Computed values

[HSE06 on r2SCAN+rVV10 geometries] O-deficient, Ho-doped monoclinic ZrO₂ (P21/c), 6.25% of cation sites holding Ho and 1.56% of O sites empty for charge neutrality, zero pressure, one Zr₃₀Ho₂O₆₃ SQS (remark: not checked against measurements; 4f levels left out): highest filled level relative to the polar Pca21 phase's (aligned at the anions) = 0.03 eV, lowest empty level relative to the polar Pca21 phase's (aligned at the anions) = 0.31 eV
[HSE06 on r2SCAN+rVV10 geometries] tetragonal P42/nmc Hf₀.₅Zr₀.₅O₂ with Al substituting 3.12% of the cation sites and H substituting 1.56% of the anion sites, zero pressure, one Zr₁₆Hf₁₅AlO₆₃H SQS (remark: not checked against measurements): highest filled level relative to the polar Pca21 phase's (aligned at the anions) = -0.12 eV, lowest empty level relative to the polar Pca21 phase's (aligned at the anions) = 0.13 eV
[HSE06 on r2SCAN+rVV10 geometries] tetragonal polymorph of HfO₂ (P42/nmc) with 6.25% of its cation sites taken by Al and 3.12% by Mo, zero pressure, one Hf₂₉Al₂MoO₆₄ SQS (remark: not checked against measurements; the tetragonal cell is distorted, and is tetragonal only on average): highest filled level relative to the polar Pca21 phase's (aligned at the anions) = -0.16 eV, lowest empty level relative to the polar Pca21 phase's (aligned at the anions) = 0.30 eV
[HSE06 on r2SCAN+rVV10 geometries] tetragonal polymorph of ZrO₂ (P42/nmc) with 6.25% of its cation sites taken by Ge and 6.25% by Ce, zero pressure, one Zr₂₈Ge₂Ce₂O₆₄ SQS (remark: not checked against measurements): highest filled level relative to the polar Pca21 phase's (aligned at the anions) = -0.10 eV, lowest empty level relative to the polar Pca21 phase's (aligned at the anions) = 0.00 eV
[HSE06 on r2SCAN+rVV10 geometries] monoclinic (P21/c) Hf0.5Zr0.5O2 with La on 6.25% of the cation sites, compensating vacancies on 1.56% of the O sites and uncompensated vacancies on 3.12% of the O sites, stress-free, one quasi-random Hf15Zr15La2O61 cell (remark: not checked against measurements): highest filled level relative to the polar Pca21 phase's (aligned at the anions) = 0.06 eV, lowest empty level relative to the polar Pca21 phase's (aligned at the anions) = 0.16 eV
[HSE06 on r2SCAN+rVV10 geometries] antipolar orthorhombic (Pbca) HfO2 with Tm on 6.25% of the cation sites and compensating vacancies on 1.56% of the O sites, stress-free, one quasi-random Hf30Tm2O63 cell (remark: not checked against measurements; 4f levels left out): highest filled level relative to the polar Pca21 phase's (aligned at the anions) = -0.13 eV, lowest empty level relative to the polar Pca21 phase's (aligned at the anions) = 0.37 eV
[HSE06 on r2SCAN+rVV10 geometries] O-deficient, Ag-doped monoclinic HfO₂ (P21/c), 6.25% of cation sites holding Ag and 4.69% of O sites empty for charge neutrality, zero pressure, one Hf₃₀Ag₂O₆₁ SQS (remark: not checked against measurements): highest filled level relative to the polar Pca21 phase's (aligned at the anions) = 0.11 eV, lowest empty level relative to the polar Pca21 phase's (aligned at the anions) = 0.01 eV
[HSE06 on r2SCAN+rVV10 geometries] tetragonal (P42/nmc) ZrO2 with Sr on 6.25% of the cation sites and Nb on 12.5% of the cation sites, stress-free, one quasi-random Zr26Nb4Sr2O64 cell (remark: not checked against measurements; the tetragonal cell is distorted, and is tetragonal only on average): highest filled level relative to the polar Pca21 phase's (aligned at the anions) = 0.00 eV, lowest empty level relative to the polar Pca21 phase's (aligned at the anions) = 0.19 eV